Simulation summary

We ran HSE06 on Ni2Co4Al3 [P-3m1] (on the lattice of Ti2Co4Al3) and found that its average DOS within approximately ±0.2 eV of the Fermi level is 0.348 states/eV per atom, its spin polarization ratio near the Fermi energy is -28.91 % and its maximum spin magnetic moment on a single atom is 1.936 μ_B.